Computed values

Ni₇Se₆ (P6̄2m, No. 189) | r2SCAN | E_form: -0.20 eV/atom
GdAgTiO₄ (Pnma, No. 62) | r²SCAN+U | E_form: -2.79 eV/atom
WMo₂Se₆ (P6̄2m, No. 189) | r²SCAN+D4 | E_form: -0.69 eV/atom
PdBi (P6₃/mmc, No. 194) | r2SCAN | E_form: -0.20 eV/atom